Calculated properties

NiCl2(10-14), top Ni atom (originally bonded to 5 Cl) carrying 1 acac (the surface has 1 Cl fewer), 1.44 nm² cell by r²SCAN+rVV10 → Bader charge of the Ni atom 1.21 e, total Bader charge of the ligands -0.61 e, outward displacement of the Ni atom 0.34 Å, length of the Ni atom's shortest bond to the surface 2.39 Å, number of the Ni atom's remaining bonds to the surface 4